| Formula | Space group | Method | Volume per atom [Å³ per atom] |
|---|---|---|---|
| PrPdH4 | Cmcm, orthorhombic | HSE06 hybrid DFT | 10 |